GGA-PBEsol run on Ti5Si4 (Pnma), (031) surface finished: work function = 4.19 eV
HSE run on orthorhombic SbAsSe3 (Pnma) finished: calculated band gap = 0.96 eV
r²SCAN run on orthorhombic ScNiIn (Pmma) finished: volume = 17.8 Å³/atom
r2SCAN+rVV10 run on tetragonal UTaC2 (I4_1/amd) finished: shear modulus = 97 GPa, Young's modulus = 259 GPa